Calculated properties

With rev-vdW-DF2, we obtain for the reaction Al(N(CH3)2)(Cp)* → Al(N(CH3)2)* + (Cp)* on Al/Cu-terminated θ-CuAl2(101) (remark: this method puts whole depositions too far uphill) an energy of reaction with all species adsorbed separately of 0.17 eV.
Calculations on the etch step (*Ge)2(*SiCl)GeCl → (*Ge)2GeCl2 + *Si (Cl moving from its neighbour; once the site has reacted with 1 Cl2) on unpassivated Si0.5Ge0.5(100), p(2×2) buckled-dimer reconstruction (computational cell spanning 1.22 nm² in the surface plane) with RPBE//r2SCAN+rVV10 (remark: not checked against measurements; one random arrangement of the alloy; other bonds change too; the product isn't quite the equation's) yield a reaction energy of 0.31 eV.
With r2SCAN+rVV10, we obtain for the etch step *OH + *OH → *O + H2O(g) (H2O forming from OH and a neighbouring OH; once the site has reacted with 2 HBr) on bare monoclinic WO3(001) (1.08 nm² cell) (remark: not checked against measurements; the initial surface may have a lower form) an overall reaction energy to the desorbed products of 0.68 eV and a ΔEr for forming the adsorbed products, before they desorb of -0.17 eV.
Calculations on the reaction SiHCl3* → SiHCl2* + Cl* on Co/Si-terminated CoSi(100) precovered with 20.5 Co per nm² (1.17 nm² cell) with RPBE//rev-vdW-DF2 (remark: not checked against measurements; it may split as it lands; an adsorbed state may be short-lived) yield an energy of reaction with all species adsorbed separately of -1.97 eV.